Computed values

Formula	System	Theory	Remark	Resistivity added by grain-boundary scattering (10 nm wide trench) [μΩ cm]	Resistivity added by grain-boundary scattering (20 nm wide trench) [μΩ cm]
polycrystalline L12 Al3Sc interconnect line with no liner	aspect ratio 2, 295 K, diffuse walls, grain length = line width	r2SCAN + a Boltzmann-Landauer line model	not checked against measurements; some of the line model's inputs missed their lab checks; the grain boundaries' resistance may depend on the cell	18.6	9.30
a polycrystalline CsCl-type IrAl interconnect line with no liner	trench twice as deep as wide, 295 K, diffuse walls, grains as long as the conductor is wide	r2SCAN + a Boltzmann-Landauer line model	not checked against measurements; some of the line model's inputs missed their lab checks; the functionals differ widely on the bulk resistivity; the grain boundaries' resistance may not be converged	83.9	42.0